DFT results

Mo(NtBu)2(NMe2)2 adsorbed on TiN(111), with a full layer of O in the places of the next N, and H on one O in three, coverage 0.62 per nm², intact
functional: r2SCAN+rVV10
remark: an idealized termination; at best metastable, as a reacted form is lower in r2SCAN+rVV10
shortest nonbonded distance from adsorbate H to surface Ti: 3.18 Å